Computed values

We ran DSH on PbBrI (space group P2₁/m, no. 11) ((100)-plane biaxial strain: +1%) and found that its calculated electronic band gap is 3.81 eV. When Ga2Sc2AlN5 (space group R3m) (at 3 GPa) is calculated with evGW0@r²SCAN, the calculated electronic band gap is 1.92 eV. When SrCd₂O₃ (space group Immm, no. 71) (using the SrZn₂O₃ cell parameters) is calculated with r²SCAN+D4, the calculated electronic band gap is 0.54 eV. When NaAlSe₂ (space group C2/c, no. 15) ((001) in-plane biaxial strain of +1.6%, no out-of-plane cell relaxation) is calculated with r²SCAN-L, the calculated electronic band gap is 3.04 eV. We ran HSE06 on ZrNi₂As₂ (space group I4/mmm, no. 139) and found that its calculated electronic band gap is 0.00 eV. When InZn (space group I4₁/amd, no. 141) (using the InSn cell parameters) is calculated with HSEsol, the calculated electronic band gap is 0.00 eV. When RbIn₄ (space group I4/mmm, no. 139) is calculated with HSEsol, the calculated electronic band gap is 0.00 eV. We ran HSE06 on MgZnSi (space group F-43m, no. 216) (using the MgZnGa cell parameters) and found that its calculated electronic band gap is 0.00 eV. We ran EV93 on HgZn₂Te₃ (space group P3m1, no. 156) and found that its calculated electronic band gap is 0.69 eV. We ran DD-RSH-CAM on Cs₂CaMg₂S₄ (space group C2/m, no. 12) and found that its calculated electronic band gap is 4.96 eV. We ran HSEsol on SrH₄O₂Br₂ (space group C2/m, no. 12) and found that its calculated electronic band gap is 6.01 eV. We ran HSE06 on Na₂MnSnS₄ (space group I-4, no. 82) (remark: doubtful: it relaxed to a cell whose proportions differ from the given one's by over 8%) and found that its calculated electronic band gap is 3.08 eV. In the lab, NaSn0.5Mn0.5S2 (alloy, trigonal, R-3m) shows a band gap of 0.7 eV.